| Crystal | Space group | Case | Theory | Remark | Distance between the Si-O neighbours that the load stretches most (at 22.5% tensile strain) [Å] | Distance between the Si-O neighbours that the load stretches most (at 25% tensile strain) [Å] | Distance between the Si-O neighbours that the load stretches most (at 27.5% tensile strain) [Å] | Distance between the Si-O neighbours that the load stretches most (at 30% tensile strain) [Å] | Distance between the Si-O neighbours that the load stretches most (at 32.5% tensile strain) [Å] | Distance between the Si-O neighbours that the load stretches most (at 35% tensile strain) [Å] |
|---|---|---|---|---|---|---|---|---|---|---|
| SiO$_{2}$ | P4$_{1}$2$_{1}$2 | α-cristobalite structure, tension along [110] under uniaxial stress | r²SCAN | the structure may change to another form before the highest stress; past the first instability in r2SCAN | 1.633 | 1.640 | 1.649 | 1.657 | 1.666 | 1.677 |